DFT results

We ran DD-PBE0 on N-doped amorphous Ga-Zn-O (one N_O, Ga:Zn = 1:5) (at an O site originally bonded to Zn at 1.90 Å, Zn at 1.95 Å, Zn at 1.99 Å, Zn at 2.06 Å) (remark: a learned potential made the glass; not checked against measurements, and a related check on crystals missed; one site in one model) and found that its ΔE_rxn of O vacancy filling (½N2 reference, charge 0 → -1, E_F = E_C, negative when favored) is -0.64 eV and its ΔE_rxn of O vacancy filling (½N2 reference, charge +2 → -1, E_F = E_C, negative when favored) is -2.18 eV.
When MoO2Cl2 adsorbed on a full inhibitor layer of pivalic acid (bound by tBuCOOH + OH* → C5H9O2* + H2O; 2.8 per nm²) on a-SiO2 (4.1 OH/nm²) (1.45 nm² cell, gas at 10 Pa) is calculated with transition-state theory on ωB97M-V//r²SCAN+rVV10 (remark: not checked against measurements; one patch of a glass that a learned potential made; the slab has a lower form; with estimated vibrations), the log10(equilibrium coverage) of the molecularly adsorbed species at 400 °C, as a fraction of sites and with reactions neglected is -8.4.
We ran PBEsol on HSE06 geometries on interstitial N in HfZrO4 [Pc] (polar orthorhombic phase, Hf and Zr in alternate (001) planes, charge -2, spin 1/2, about C1 symmetry, nucleus: O with 1 N at 2.05 Å, 3 Zr at 2.12 to 2.75 Å and 1 Hf at 2.14 Å, part of the defect, 2.05 Å from the atom with the most spin) (remark: this charge is never the stable one) and found that its isotropic hyperfine interaction with the oxygen-17 nucleus is -70.5 MHz, its ¹⁷O anisotropic HFCC A_aniso (A∥ = A_iso + 2A_aniso) is -35.0 MHz and its local spin population from Voronoi analysis is 0.222 electrons.
We ran RPBE//rev-vdW-DF2 on the reaction CH2NCH* → CH2N* + CH* on Mo/Si-terminated tetragonal MoSi2(110) (remark: not checked against measurements) and found that its ΔE_r (each adsorbed species calculated separately) is -1.28 eV.